{"compound": "alpha-AgGaO2", "space_group": "R-3m", "method": "a calculation of effective masses (r2SCAN on HSE06's structure, without spin-orbit coupling)", "average hole effective mass (r2SCAN) [m_e]": 1.01, "electron DOS mass [m_e]": 0.37, "electron effective mass in the lightest direction [m_e]": 0.25, "electron effective mass in the heaviest direction [m_e]": 0.47, "energy of the next band above the CBM at the same k-point, relative to the CBM [eV]": 4.74, "valence-band DOS effective mass [m_e]": 5.59}
{"compound": "orthorhombic AgCsCl2", "method": "a calculation of effective masses (r2SCAN on HSE06+D3's structure, without spin-orbit coupling)", "average hole effective mass (r2SCAN) [m_e]": 1.43, "electron DOS mass [m_e]": 0.42, "electron effective mass in the lightest direction [m_e]": 0.40, "electron effective mass in the heaviest direction [m_e]": 0.44, "energy of the next band above the CBM at the same k-point, relative to the CBM [eV]": 1.17, "valence-band DOS effective mass [m_e]": 5.64}
{"compound": "HgAs2O6", "space_group": "P-31m", "method": "a calculation of effective masses (r2SCAN on HSE06's structure, without spin-orbit coupling)", "average hole effective mass (r2SCAN) [m_e]": 1.05, "electron DOS mass [m_e]": 0.23, "electron effective mass in the lightest direction [m_e]": 0.24, "electron effective mass in the heaviest direction [m_e]": 0.24, "energy of the next band above the CBM at the same k-point, relative to the CBM [eV]": 4.21, "valence-band DOS effective mass [m_e]": 6.96}
{"compound": "AuAlO2", "space_group": "I-4m2", "method": "r2SCAN", "average hole effective mass (r2SCAN) [m_e]": 1.21, "electron DOS mass [m_e]": 0.83, "electron effective mass in the lightest direction [m_e]": 0.70, "electron effective mass in the heaviest direction [m_e]": 0.92, "energy of the next band above the CBM at the same k-point, relative to the CBM [eV]": 3.17, "valence-band DOS effective mass [m_e]": 2.97}
{"compound": "SbAsO3", "space_group": "R3m, rhombohedral", "method": "a calculation of effective masses (r2SCAN on HSE06's structure, without spin-orbit coupling)", "average hole effective mass (r2SCAN) [m_e]": 1.04, "electron DOS mass [m_e]": 0.51, "electron effective mass in the lightest direction [m_e]": 0.44, "electron effective mass in the heaviest direction [m_e]": 0.70, "energy of the next band above the CBM at the same k-point, relative to the CBM [eV]": 0.67, "valence-band DOS effective mass [m_e]": 2.02}
{"compound": "TlRbH2S2", "space_group": "I4/m, tetragonal", "method": "a calculation of effective masses (r2SCAN on HSE06's structure, without spin-orbit coupling)", "average hole effective mass (r2SCAN) [m_e]": 1.65, "electron DOS mass [m_e]": 0.36, "electron effective mass in the lightest direction [m_e]": 0.29, "electron effective mass in the heaviest direction [m_e]": 0.41, "energy of the next band above the CBM at the same k-point, relative to the CBM [eV]": 0.71, "valence-band DOS effective mass [m_e]": 2.06}
{"compound": "Hf3Ba4PoO12", "space_group": "R-3, rhombohedral", "method": "a calculation of effective masses (r2SCAN on HSE06's structure, without spin-orbit coupling)", "average hole effective mass (r2SCAN) [m_e]": 1.50, "electron DOS mass [m_e]": 2.34, "electron effective mass in the lightest direction [m_e]": 1.05, "electron effective mass in the heaviest direction [m_e]": 19.53, "energy of the next band above the CBM at the same k-point, relative to the CBM [eV]": 0.08, "valence-band DOS effective mass [m_e]": 1.29}
{"compound": "SrMgS4", "space_group": "I422", "method": "a calculation of effective masses (r2SCAN on HSE06+D3's structure, without spin-orbit coupling)", "average hole effective mass (r2SCAN) [m_e]": 0.53, "electron DOS mass [m_e]": 1.94, "electron effective mass in the lightest direction [m_e]": 0.42, "electron effective mass in the heaviest direction [m_e]": 1.23, "energy of the next band above the CBM at the same k-point, relative to the CBM [eV]": 1.30, "valence-band DOS effective mass [m_e]": 0.69}
{"compound": "AlBiTeO6", "space_group": "P-31c, trigonal", "method": "a calculation of effective masses (r2SCAN on HSE06's structure, without spin-orbit coupling)", "average hole effective mass (r2SCAN) [m_e]": 0.66, "electron DOS mass [m_e]": 0.50, "electron effective mass in the lightest direction [m_e]": 0.45, "electron effective mass in the heaviest direction [m_e]": 0.69, "energy of the next band above the CBM at the same k-point, relative to the CBM [eV]": 1.23, "valence-band DOS effective mass [m_e]": 1.05}
{"compound": "Sr4CaAu2O8", "space_group": "I4/mmm", "method": "a calculation of effective masses (r2SCAN on HSE06's structure, without spin-orbit coupling)", "average hole effective mass (r2SCAN) [m_e]": 1.72, "electron DOS mass [m_e]": 0.81, "electron effective mass in the lightest direction [m_e]": 0.43, "electron effective mass in the heaviest direction [m_e]": 3.06, "energy of the next band above the CBM at the same k-point, relative to the CBM [eV]": 1.12, "valence-band DOS effective mass [m_e]": 1.74}
{"compound": "TlGaS2 (thallium gallium sulfide)", "space_group": "C2/c, monoclinic", "method": "a calculation of effective masses (r2SCAN on HSE06's structure, without spin-orbit coupling)", "average hole effective mass (r2SCAN) [m_e]": 1.00, "electron DOS mass [m_e]": 0.50, "electron effective mass in the lightest direction [m_e]": 0.32, "electron effective mass in the heaviest direction [m_e]": 0.67, "energy of the next band above the CBM at the same k-point, relative to the CBM [eV]": 1.62, "valence-band DOS effective mass [m_e]": 1.69}
{"compound": "BaZnO2", "space_group": "P3121", "method": "a calculation of effective masses (r2SCAN on HSE06's structure, without spin-orbit coupling)", "average hole effective mass (r2SCAN) [m_e]": 4.61, "electron DOS mass [m_e]": 0.39, "electron effective mass in the lightest direction [m_e]": 0.37, "electron effective mass in the heaviest direction [m_e]": 0.42, "energy of the next band above the CBM at the same k-point, relative to the CBM [eV]": 1.69, "valence-band DOS effective mass [m_e]": 5.61}
{"compound": "magnesium metagermanate ilmenite", "method": "a calculation of effective masses (r2SCAN on HSE06's structure, without spin-orbit coupling)", "average hole effective mass (r2SCAN) [m_e]": 3.41, "electron DOS mass [m_e]": 0.36, "electron effective mass in the lightest direction [m_e]": 0.35, "electron effective mass in the heaviest direction [m_e]": 0.40, "energy of the next band above the CBM at the same k-point, relative to the CBM [eV]": 3.06, "valence-band DOS effective mass [m_e]": 10.87}
{"compound": "Sn2Rb2O3", "space_group": "R-3m, rhombohedral", "method": "a calculation of effective masses (r2SCAN on HSE06's structure, without spin-orbit coupling)", "average hole effective mass (r2SCAN) [m_e]": 0.28, "electron DOS mass [m_e]": 0.80, "electron effective mass in the lightest direction [m_e]": 0.42, "electron effective mass in the heaviest direction [m_e]": 0.64, "energy of the next band above the CBM at the same k-point, relative to the CBM [eV]": 0.00, "valence-band DOS effective mass [m_e]": 0.27}
{"compound": "AgLuS2", "space_group": "I4_1md, tetragonal", "method": "a calculation of effective masses (r2SCAN on HSE06's structure, without spin-orbit coupling)", "average hole effective mass (r2SCAN) [m_e]": 0.64, "electron DOS mass [m_e]": 0.29, "electron effective mass in the lightest direction [m_e]": 0.24, "electron effective mass in the heaviest direction [m_e]": 0.33, "energy of the next band above the CBM at the same k-point, relative to the CBM [eV]": 0.49, "valence-band DOS effective mass [m_e]": 1.94}
{"compound": "SnHfO3", "space_group": "R-3, rhombohedral", "method": "a calculation of effective masses (r2SCAN on HSE06's structure, without spin-orbit coupling)", "average hole effective mass (r2SCAN) [m_e]": 0.66, "electron DOS mass [m_e]": 3.55, "electron effective mass in the lightest direction [m_e]": 0.87, "electron effective mass in the heaviest direction [m_e]": 0.92, "energy of the next band above the CBM at the same k-point, relative to the CBM [eV]": 0.53, "valence-band DOS effective mass [m_e]": 0.65}